First-principles data

F_O-N_O in rutile germanium dioxide (#136) (energetically preferred configuration in each charge state) was studied in hybrid DFT (HSE06) (remark: not checked against measurements), where its ε(+/0) − E_v equals 1.69 eV, its rate of change with pressure of E_T − E_V for the (+1/0) level equals -1 meV/GPa and its pressure dependence of the (+1/0) level depth below E_C, d(E_C − E_T)/dP equals 54 meV/GPa. Within DFT (r2SCAN), Ir_Ga in InGaZnO₄ (IGZO) (#10) (ordered-cation model, ground-state structure for each q) (remark: not checked against measurements) is found to have an ε(+/0) − E_v of 1.39 eV, a rate of change with pressure of E_T − E_V for the (+1/0) level of -8 meV/GPa and a pressure dependence of the (+1/0) level depth below E_C, d(E_C − E_T)/dP of 27 meV/GPa. B_O in cubic yttrium oxide (#206) was studied in G0W0 from r²SCAN + r²SCAN relaxation energies (remark: the carriers may be the host's own; a charge may not be stable; the host's gap may be too narrow; not converged with the cell's size; not checked against measurements), where its ε(-/2-) − E_v equals 5.68 eV. Within rev-vdW-DF2, Mo-site Na in free-standing 2H-MoS₂ single layer (remark: such values missed their lab check) is found to have an ε(-/2-) − E_v of 1.91 eV, an E_c − ε(-/2-) of -0.18 eV and an ε(-1/-2) vs. vacuum of -4.25 eV. P on O's site in α-TeO2 (P41212) was studied in r²SCAN with HSE06 band edges (remark: an unsure finite-size correction; the host's gap may be too narrow; the carriers probably lie mostly on the host's atoms; this method missed its lab check), where its ε(5+/4+) − E_v equals 2.13 eV and its E_c − ε(5+/4+) equals 2.04 eV. Ca_Dy in C-type dysprosium oxide (Wyckoff 8a site, 6-fold coordinated by O, mean neighbour distance 2.28 Å) was studied in DD-RSH-CAM (remark: a lower state may be missing; the host's gap may be too wide; this method missed its lab check; 4f levels left out), where its ε(0/-) − E_v equals 1.73 eV and its E_c − ε(0/-) equals 5.00 eV. Fe_Mg in magnesium aluminate spinel was studied in hybrid DFT (HSE06) (remark: less sure for a partly filled d or f shell; the host's gap may be too narrow; this method missed its lab check), where its ε(+/0) − E_v equals 3.40 eV, its E_c − ε(+/0) equals 3.78 eV, its ε(0/-) − E_v equals 6.89 eV and its E_c − ε(0/-) equals 0.29 eV. Within DD-RSH-CAM, Se_Ge in zinc blende Ge₀.₅Si₀.₅ is found to have an ε(2+/+) − E_v of 0.35 eV, an E_c − ε(2+/+) of 0.65 eV, an ε(+/0) − E_v of 0.69 eV and an E_c − ε(+/0) of 0.32 eV. Ru_Hf in 1T-hafnium disulfide was studied in G0W0 from r²SCAN + r²SCAN+rVV10 relaxation energies (remark: less sure for a partly filled d or f shell; a doubtful quasiparticle; not converged with the cell's size; not checked against measurements), where its ε(-/2-) − E_v equals 1.45 eV. Ag_In in ordered In₀.₁₂₅Al₀.₈₇₅N (#8) (alloy with ordered site occupancies) was studied in r²SCAN with HSE06 band edges (remark: less sure for a partly filled d or f shell; the host's gap may be too narrow), where its ε(+/0) − E_v equals 1.31 eV and its E_c − ε(+/0) equals 3.22 eV. Within HSE06 on r²SCAN geometries, an extra Mo atom in phosphosilicate glass with one P to eight Si (averaged over cells with only the lowest-energy site of each counted) (remark: not checked against measurements; the glass is a bond-switching model; this method may prefer other sites) is found to have an ε(2+/+) − E_v of 3.31 eV and an ε(+/0) − E_v of 3.55 eV. Within hybrid DFT (HSE06), Sn adsorbed on free-standing monolayer 1T-SnSe₂ (remark: depends on the cell's size; such values missed their lab check) is found to have an ε(2+/+) − E_v of 0.55 eV, an E_c − ε(2+/+) of 0.97 eV, an ε(+2/+1) vs. vacuum of -6.03 eV, an ε(+/0) − E_v of 1.03 eV, an E_c − ε(+/0) of 0.50 eV and an ε(+1/0) vs. vacuum of -5.55 eV. Coᵢ in diamond cubic silicon (#227) was studied in G0W0 from r²SCAN + r²SCAN relaxation energies (remark: a lower state may be missing; less sure for a partly filled d or f shell; a charge may not be stable; a doubtful quasiparticle; not converged with the cell's size; not checked against measurements), where its ε(0/-) − E_v equals 1.11 eV. In experiments on Si (Fd-3m), the defect level below the conduction band is 0.4 eV (for Co, acceptor, assigned to interstitial Co, site assignment unconfirmed). Pd on Zr's site in monoclinic ZrO2 (P21/c) (in its lowest form at each charge) was studied in DD-r²SCAN (remark: not checked against measurements), where its ε(0/-) − E_v equals 2.61 eV, its rate of change with pressure of E_T − E_V for the (0/-1) level equals 33 meV/GPa and its pressure dependence of the (0/-1) level depth below E_C, d(E_C − E_T)/dP equals -31 meV/GPa. Within r²SCAN with HSE06 band edges, Oᵢ in hawleyite (cadmium sulfide) (remark: a lower state may be missing) is found to have an ε(+/0) − E_v of 0.71 eV and an E_c − ε(+/0) of 1.40 eV. one Ba interstitial in organosilicate glass (SiCOH) with one CH3 per Si (averaged over cells with only the lowest-energy site of each counted) was studied in DFT (r2SCAN) (remark: not checked against measurements; the glass is a bond-switching model), where its ε(2+/0) − E_v equals 3.54 eV.